Calculated properties

Q: What does r²SCAN give for monoclinic Ag2HfF7 (C2/c)?
A: The mean Bader basin volume V_Bader of Ag is 16.3 Å³, the mean Bader basin volume V_Bader of Hf is 9.0 Å³ and the mean Bader basin volume V_Bader of F is 11.1 Å³.